formula; space group; system; observed; method; remark; result
SrOBr; #12; -; -; r2SCAN+D3(BJ); -; volume per atom 24.4 Å³ per atom
Ta2VSiC4; #156; -; -; MACE-MPA-0 (machine-learned potential); -; "GH 53.89 GPa; polycrystalline Young's modulus (Hill) 147.8 GPa; C11 286.2 GPa; C12 152.2 GPa; C13 142.2 GPa; C33 281.0 GPa"
Ta2IrCo3; R-3m; -; -; WC; -; "average DOS within approximately ±0.2 eV of the Fermi level 1.315 states/eV per atom; spin polarisation near the Fermi level -40.94 %; largest local magnetic moment (spin contribution) 0.703 μB"
SrGa4O7; #15; -0.75% uniaxial strain parallel to [010]; -; DFT-PBEsol; -; static relative permittivity 11.0
Cu2MnGeS4; I-4; -; -; PET-OMat-S (machine-learned potential); -; "GH 28.24 GPa; polycrystalline Young's modulus (Hill) 74.88 GPa; maximum zone-centre vibrational frequency of the computational cell 365.4 cm^-1; Poisson's ratio (Voigt–Reuss–Hill average) 0.326; longitudinal wave speed cL in a polycrystal 5.149 km s⁻¹; polycrystalline shear wave velocity 2.616 km s⁻¹"
LaMn2Ge2N; #65; under biaxial strain of +1% in the (001) plane; -; HSE03; -; volume per atom 17.2 Å³ per atom
CdSnAs2; #115; -; "CdSnAs2 (I-42d): thermal conductivity 4 W/(m K) (298 K); CdSnAs2 (chalcopyrite, I-42d): thermal conductivity 4 W/(m K) (300 K)"; PET-OMAD-S (machine-learned potential); -; "Tr(κL)/3 at room temperature 9.862 W/m-K; lattice contribution to the thermal conductivity normal to the c axis at room temperature 10.13 W/m-K; lattice thermal conductivity κL along c at room temperature 9.317 W/m-K; isotopically pure lattice thermal conductivity κ_pure at room temperature, averaged over x, y and z 10.16 W/m-K"
KAuF4; I4/mcm; -; -; DFT-PBEsol; -; formation energy per atom -1.79 eV atom⁻¹
IrZn2; P-62m; -; -; DFT-PBEsol; -; volume per atom 14.0 Å³ per atom
Sc2BAlN4; P3m1; -; -; hybrid DFT (HSE06); -; "crystal density 3.388 g/cm3; ⟨dNN⟩ 1.831 angstrom; lattice parameter a 3.205 angstrom; c 10.12 angstrom; average of the 4 shortest interatomic distances from the B site 1.800 angstrom"
NiCu4; #87; under biaxial strain of +2.4% in the (001) plane; -; PET-OMAD-S (machine-learned potential); -; wavenumber of the lowest-lying optical phonon at the Brillouin zone centre (negative if imaginary) 161.0 cm^-1
Cs2AgAs; Cmcm; +4.5% biaxial strain in the (001) plane; -; DFT-PBEsol; without LO-TO splitting; highest Γ-point phonon frequency 215 cm^-1
In2Bi2Se5; #164; under biaxial strain of -4.5% in the (0001) plane; -; BEEF-vdW; -; wavenumber of the lowest-lying optical phonon at the Brillouin zone centre (negative if imaginary) -64.39 cm^-1
Ta2Ti5; #139; -; -; rMS-RPBEl; -; average DOS within approximately ±0.2 eV of the Fermi level 1.961 states/eV per atom
Ta2CuAl; #139; -; -; SCAN; doubtful: it includes the strain energy of another functional's geometry; formation energy per atom -0.14 eV atom⁻¹
LaYSiSe; #160; -; -; DFT (LDA); -; formation energy per atom -1.36 eV atom⁻¹
WC-type RuB; -; under biaxial strain of +3.6% in the (11-20) plane; -; DFT-PBEsol; -; volume per atom 10.4 Å³ per atom
ordered Cs0.25Rb0.25Na0.5Br0.25Cl0.75; #8; -; -; DFT-PBEsol; without LO-TO splitting; highest Γ-point phonon frequency 186 cm^-1
Ba4Hg; #87; -; -; PET-OMat-S (machine-learned potential); -; "C44 6.60 GPa; Poisson's ratio (Voigt–Reuss–Hill average) 0.266"
CsRbHfBr6; #82; -; -; TM; doubtful; computed VBM–CBM gap 3.25 eV
La2PdCuGe2; #187; +1.6% uniaxial strain parallel to [1-100]; -; hybrid DFT (HSE06); -; wavenumber of the lowest-lying optical phonon at the Brillouin zone centre (negative if imaginary) 31.32 cm^-1
K2BaCd2O4; C2/m; -; -; hybrid DFT (HSE06); -; computed smallest direct gap 2.773 eV
InAlTe2; I4/mcm; -; -; DFT-PBEsol; -; "GH 18.58 GPa; polycrystalline Young's modulus (Hill) 45.76 GPa; Poisson's ratio (Voigt–Reuss–Hill average) 0.232; longitudinal wave speed cL in a polycrystal 3.057 km s⁻¹; polycrystalline shear wave velocity 1.806 km s⁻¹; elastic Debye temperature θD 194.0 K"
PNO; #81; -; -; DFT (r2SCAN); -; computed VBM–CBM gap 5.09 eV